Calculations on the gas-phase protolysis ReCl5 + CH3OH → Re(CH3O)Cl4 + HCl with ωB97X-D3(BJ) yield a length of the reacting Re–Cl bond in the first reactant of 2.29 angstrom, a Mayer bond order of the reacting Re-Cl bond in the first reactant of 1.04, a q(Re) (Hirshfeld, reactant 1) of 0.46 e, a second reactant's reacting H–O bond length of 0.96 angstrom and a Mayer bond index for the H-O bond that reacts in the second reactant of 0.98.